{"formula": "GaAs(110), with one OH on each top Ga and one H on each top As", "case": "etch step *Ga + *OH + HF(g) + H2O(g) → *Ga-F + H2O(g) + H2O(g) (HF turning OH into H2O, with H2O as the proton's relay), 1.35 nm² cell", "xc": "r²SCAN+rVV10", "remark": "the surface is metastable, as it has a lower form", "length of the Ga–F bond formed in the reaction, in the product geometry [Å]": 1.77}
{"formula": "GaN(10-10) passivated with a single OH on every outermost Ga and a single H on every outermost N", "case": "etch step *Ga + *OH + HF(g) + HF(g) → *Ga-F + HF(g) + H2O(g) (HF turning OH into H2O, with a second HF as the proton's relay), 0.99 nm² cell", "xc": "r²SCAN+rVV10", "r(Ga–F) (newly formed bond, product) [Å]": 1.80}
{"formula": "fluorinated β-Ga2O3(010), with 2.9 terminal F and 8.7 bridging F per nm²", "case": "etch step *GaF2 + HF(g) → *GaF2-F + H (on 1 F) (HF splitting its H-F bond), at a site with one Ga that starts bonded to F at 1.75, F at 1.99, O at 1.87, O at 1.87 and O at 2.05 Å, 1.37 nm² cell", "xc": "r²SCAN+rVV10", "remark": "the path only exchanges a proton, and ends with the molecule whole; the surface is metastable, as it has a lower form", "r(Ga–F) (newly formed bond, product) [Å]": 1.81}